## Ca6 Pd1 Zn5 in Cmmm
r²SCAN results
permittivity at 633 nm (ε1): -5.0
permittivity at 633 nm (ε2): 4.8

## Br1 Mn1 Sb1 Se2 in Pnma
r²SCAN results
mean spins with what they induce (Mn): 4.93 μB

## O9 Sr4 Ta2 in Pbcn
HSE06 results
theoretical band gap: 5.74 eV
measured: O9 Sr4 Ta2 (cubic): band gap = 4.81 eV (powder)

## Ru2InGe in P4/mmm
r²SCAN results
remark: metallic, and in good metals electrons carry most of the heat
bulk over shear modulus: 2.78
longitudinal sound speed: 5.23 km/s
transverse sound speed: 2.58 km/s
mean sound speed: 2.90 km/s
Debye temperature: 350 K
minimum lattice thermal conductivity: 0.95 W/(m K)

## Ag1 Cs1 S3 U1 in Cmcm
r2SCAN+rVV10 results
band centre from the valence band top (filled shells, U 5f): -0.79 eV
electrons per atom (filled shells, S 3p): 4.7
band centre from the valence band top (filled shells, S 3p): -2.96 eV

## Np1 Rb3 Te6 Y2 in C2/m
HSE06 results
theoretical band gap: 1.67 eV

## Al2 Np1 Pd5 in I4/mmm
r²SCAN results
states at the Fermi level per eV per atom of its element (Np 6d): 0.25
states at the Fermi level per eV per atom of its element (Np 5f): 0.47
states at the Fermi level per eV per atom of its element (Pd 4d): 0.14
states at the Fermi level per eV per atom of its element (Al 3p): 0.27

## Ca1 Ga5 Pt2 in Immm
r²SCAN results
nearest neighbours (Pt–Ga): 2.42 Å
nearest neighbours (Ca–Pt): 3.22 Å

## K4BaNp3O12 in Im-3m
r2SCAN+U results
largest spin moment within a sphere: 0.95 μB

## CoIrGaAl in F-43m
r²SCAN results
energy of formation: -0.58 eV/atom

## As2 Cd1 Eu1 Mg1 in P3m1
r²SCAN results
plasma frequency: 0.19 eV
rms Fermi velocity: 1.85 ×10⁵ m/s
lowest plasma frequency: 0.12 eV
highest plasma frequency: 0.22 eV
spin polarisation of current: 74 %

## Ga6 Hf1 V6 in Immm
r²SCAN results
mean Bader basin volume (Hf): 15.6 Å³
mean Bader basin volume (V): 12.0 Å³
mean Bader basin volume (Ga): 19.0 Å³

## GeOSe in Cc
r²SCAN results
quadrupole coupling size (O): 7.51 MHz
highest NQR line (O): 2.15 MHz
field gradient Vzz (Se): -42.3 ×10²¹ V/m²
field gradient's asymmetry (Se): 0.56

## Al1 Ti3 Zr2 in P-62c
r²SCAN results
states at the Fermi level per eV per atom of its element (Zr 4d): 0.86
states at the Fermi level per eV per atom of its element (Ti 3d): 1.12
states at the Fermi level per eV per atom of its element (Al 3p): 0.39

## SrBiTaO6 in P-31c
r²SCAN results
gap slope with pressure: 28.9 meV/GPa
theoretical gap slope with log volume: -2.24 eV
theoretical least direct gap slope with log volume: -2.70 eV
hydrostatic bulk modulus: 77.7 GPa

## Ru1 V11 in Immm
r²SCAN results
electrons per atom (filled shells, V 3d): 4.0
band centre from the Fermi level (filled shells, V 3d): -1.40 eV
electrons per atom (filled shells, Ru 4d): 7.3
band centre from the Fermi level (filled shells, Ru 4d): -3.11 eV

## Sn1 Ti2 Zn5 in Pbam
r²SCAN results
shear modulus: 66.8 GPa
Young's modulus: 167 GPa
Poisson ratio: 0.25
density: 7.22 g/cm³
hydrostatic bulk modulus: 110 GPa
universal anisotropy index: 0.13

## Ag4 Hf1 Te4 in I-42m
r²SCAN results
r2SCAN gap without the coupling: 1.89 eV

## Cl1 Sb2 Te1 in R-3m
r2SCAN+rVV10 results
mean Bader basin volume (Sb): 29.9 Å³
mean Bader basin volume (Te): 39.6 Å³
mean Bader basin volume (Cl): 29.7 Å³

## Ag1 Cu4 in Pmmn
r²SCAN results
interband ε2 (0.5 eV): 30
interband ε2 (0.75 eV): 16
interband ε2 (1 eV): 5.3
interband ε2 (1.25 eV): 2.2
interband ε2 (1.5 eV): 1.6
interband ε2 (2 eV): 6.4

## Ir2 Mg1 O9 Sr3 in P-3m1, recoil-free γ-ray resonance absorption by iridium-193
r²SCAN results
isomer shift against Ir metal (Ir): -0.12 mm/s

## Ca1 Ga1 Mg14 in Amm2
r²SCAN results
electrons per atom (filled shells, Ga 4s): 1.8
band centre from the Fermi level (filled shells, Ga 4s): -5.92 eV
electrons per atom (filled shells, Ga 4p): 3.6
band centre from the Fermi level (filled shells, Ga 4p): -2.18 eV

## Ga(SH)S in Pna21
r2SCAN shifted to the HSE06 gap results
onset of direct absorption at 1 per μm: 3.91 eV
theoretical onset above band gap: 0.12 eV
onset of direct absorption at 10 per μm: 4.45 eV
direct absorption at 589 nm: 0.00 per μm
efficiency of an ideal solar cell 0.5 μm thick by direct absorption: 0.1 %

## La6CrO12 in R-3
r²SCAN results
electrons per atom (filled shells, O 2p): 4.7
band centre from the valence band top (filled shells, O 2p): -1.46 eV

## Mo1 O2 Sc1 in C2/c
r2SCAN+U results
hole mass (along c): 0.41 m_e
hole mass (along b): 1.2 m_e
hole mass (normal to the bc plane): 12 m_e

## rhodium diarsenide in P2$_1$/c
r²SCAN results
elastic constant (C44): 83.0 GPa
elastic constant (C55): 75.8 GPa
elastic constant (C66): 102 GPa
elastic constant (C15): 14.2 GPa
elastic constant (C25): -15.1 GPa
elastic constant (C35): -35.9 GPa

## Ba2Eu2BiSbO in I4mm
HSE06 results
theoretical band gap: 0.30 eV

## Sr4ZrN4 in P-1
r2SCAN shifted to the HSE06 gap results
theoretical onset above band gap: 0.73 eV
onset of direct absorption at 10 per μm: 3.01 eV
direct absorption at 589 nm: 0.15 per μm
efficiency of an ideal solar cell 0.5 μm thick by direct absorption: 11.3 %

## Rb3Ac3HfO8 in R-3m
HSE06 results
theoretical band gap: 3.84 eV

## Ba1 Pd1 Zn1 in P6$_3$/mmc
r²SCAN results
resistivity times mean free path along worst axis: 26.8 ×10⁻¹⁶ Ω m²

## Ca1 Mg2 Zn1 in Cmcm
r²SCAN results
wavelength (dip in reflectance): 740 nm
reflectance (dip in reflectance): 69 %

## Ge4 La2 Pd3 Si1 in P-4m2
r²SCAN results
unscreened plasma energy of free electrons: 3.92 eV
least unscreened plasma energy over polarisations: 2.51 eV
lowest plasmon: 13.62 eV
plasmonic quality −ε1/ε2 at 633 nm: 0.09
sunlight absorbed by an opaque piece: 41 %
daylight through a 10 nm film: 26 %